[r2SCAN+rVV10] chalcopyrite BeSiAs₂ (I4̄2d): density = 4.13 g/cc, energy relative to competing phases = -118 meV atom⁻¹, cohesive energy = 4.00 eV per atom
[r2SCAN+U] CeCrF₆ (P312): density = 4.22 g/cc, energy relative to competing phases = 66 meV atom⁻¹
[r2SCAN meta-GGA] copper zinc silicon selenide (Cu₂ZnSiSe₄) (I4̄2m): density = 5.27 g/cc, energy relative to competing phases = 6 meV atom⁻¹, cohesive energy = 3.49 eV per atom [measured: Cu2ZnSiSe4 (Pmn21): density = 5.25 g/cm³]
[r2SCAN meta-GGA] CuBe2 (Fd-3m): density = 5.11 g/cc, cohesive energy = 3.98 eV per atom, D(EF) = 0.143 per eV per atom
[r2SCAN meta-GGA] Sm₃NbO₇ (Cmcm): density = 7.16 g/cc, energy relative to competing phases = 12 meV atom⁻¹
[r2SCAN+rVV10] UCuSb₂ (P2₁/m): density = 9.86 g/cc, energy relative to competing phases = 1 meV atom⁻¹, cohesive energy = 4.38 eV per atom, D(EF) = 0.44 per eV per atom
[r2SCAN+rVV10] AgSn₃Te₄ (R3̄m): density = 6.89 g/cc, energy relative to competing phases = 16 meV atom⁻¹, cohesive energy = 3.18 eV per atom, D(EF) = 0.48 per eV per atom
[r2SCAN meta-GGA] NaCaPt2Ge (C2): density = 8.53 g/cc, energy relative to competing phases = -17 meV atom⁻¹, cohesive energy = 4.48 eV per atom, D(EF) = 0.23 per eV per atom
[r2SCAN meta-GGA] Zr2PtSi2 (Immm): density = 8.51 g/cc, energy relative to competing phases = 34 meV atom⁻¹, cohesive energy = 6.38 eV per atom, D(EF) = 0.48 per eV per atom
[r2SCAN meta-GGA] SrCu3Si2 (C2/m): density = 5.55 g/cc, energy relative to competing phases = 54 meV atom⁻¹, cohesive energy = 4.08 eV per atom, D(EF) = 0.40 per eV per atom
[r2SCAN meta-GGA] Fe₂CoB₂ (P4/mbm): density = 7.36 g/cc, energy relative to competing phases = 27 meV atom⁻¹, cohesive energy = 5.52 eV per atom, D(EF) = 0.51 per eV per atom
[r2SCAN meta-GGA] Nb₃N (Pnma): density = 8.04 g/cc, energy relative to competing phases = 76 meV atom⁻¹, cohesive energy = 6.73 eV per atom, D(EF) = 0.30 per eV per atom
[r2SCAN+rVV10] Ga₂GeTe (P4̄m2): density = 5.40 g/cc, cohesive energy = 3.37 eV per atom
[GGA-PBEsol] MgTi₅N₆ (C2/m): density = 5.16 g/cc, energy relative to competing phases = -7 meV atom⁻¹, D(EF) = 0.33 per eV per atom
[r2SCAN meta-GGA] Cr2SiO4 (Fddd): density = 4.27 g/cc, energy relative to competing phases = 113 meV atom⁻¹, cohesive energy = 5.63 eV per atom
[r2SCAN meta-GGA] Zr₃Tc₃SiP₂ (P6̄2m): density = 7.78 g/cc, energy relative to competing phases = -58 meV atom⁻¹, cohesive energy = 6.41 eV per atom, D(EF) = 0.30 per eV per atom
[r2SCAN+rVV10] 3R-tantalum disulphide: density = 6.91 g/cc, energy relative to competing phases = -12 meV atom⁻¹, cohesive energy = 6.00 eV per atom, D(EF) = 0.59 per eV per atom [measured: TaS2 (phase not stated): density = 6.86 g/cm³, cohesive energy = 5.87 eV per atom]
[r2SCAN+rVV10] digallium pentatelluride (Ga₂Te₅) (I4/m): density = 5.87 g/cc, energy relative to competing phases = -15 meV atom⁻¹, cohesive energy = 2.94 eV per atom [measured: density = 5.85 g/cm³ (tetragonal, single crystal, directly measured density)]
[r2SCAN meta-GGA] MgCd2Se3 (Cmc21): density = 4.81 g/cc, energy relative to competing phases = 1 meV atom⁻¹, cohesive energy = 2.91 eV per atom
[r2SCAN+U] CdFe₂O(PO₄)₂ (Pnma): density = 4.33 g/cc, energy relative to competing phases = -5 meV atom⁻¹
[r2SCAN+rVV10] P₄N₃Cl₁₁ (R3): density = 2.01 g/cc, energy relative to competing phases = 18 meV atom⁻¹, cohesive energy = 3.15 eV per atom
[r2SCAN meta-GGA] V₅Si₃N (P6₃/mcm): density = 5.52 g/cc, energy relative to competing phases = 33 meV atom⁻¹, cohesive energy = 5.46 eV per atom, D(EF) = 0.65 per eV per atom
[DFT-LDA] Zr2GaC (P63/mmc): density = 6.76 g/cc, energy relative to competing phases = 30 meV atom⁻¹, D(EF) = 0.34 per eV per atom
[r2SCAN meta-GGA] Ca₄RuO₆ (R3̄c): density = 4.25 g/cc, energy relative to competing phases = 15 meV atom⁻¹, cohesive energy = 5.56 eV per atom
[r2SCAN+rVV10] Pt₃Sn₂OsTe₆ (P3̄m1): density = 9.96 g/cc, energy relative to competing phases = 131 meV atom⁻¹, cohesive energy = 4.38 eV per atom, D(EF) = 0.21 per eV per atom
[r2SCAN meta-GGA] Ti3InB (Pm-3m): density = 5.54 g/cc, energy relative to competing phases = 16 meV atom⁻¹, cohesive energy = 5.00 eV per atom, D(EF) = 0.29 per eV per atom
[r2SCAN meta-GGA] NaMnAs (P4/nmm): density = 4.14 g/cc, energy relative to competing phases = -174 meV atom⁻¹, cohesive energy = 3.08 eV per atom [measured: density = 4.09 g/cm³ (Cu2Sb type, measured density)]
[r2SCAN meta-GGA] EuMn₂B₆ (Immm): density = 6.44 g/cc, energy relative to competing phases = 3 meV atom⁻¹, cohesive energy = 5.59 eV per atom, D(EF) = 0.32 per eV per atom
[r2SCAN meta-GGA] wurtzite ZnS (P63mc): density = 4.13 g/cc, energy relative to competing phases = -597 meV atom⁻¹, cohesive energy = 3.19 eV per atom [measured: density = 4.09 g/cm³ (wurtzite 2H, X-ray density); ZnS (zincblende, F-43m): cohesive energy = 3.11 eV per atom]
[r2SCAN meta-GGA] Gd12Nb3AsO28 (C2/m): density = 7.54 g/cc, energy relative to competing phases = 10 meV atom⁻¹, cohesive energy = 6.83 eV per atom
[r2SCAN meta-GGA] Ti₂PdCu₂ (Immm), non-spin-polarized: density = 7.80 g/cc, cohesive energy = 4.49 eV per atom, D(EF) = 0.74 per eV per atom
[r2SCAN+rVV10] MgCd₂ZnTe₄ (I4̄2m), non-spin-polarized: density = 5.25 g/cc, cohesive energy = 2.66 eV per atom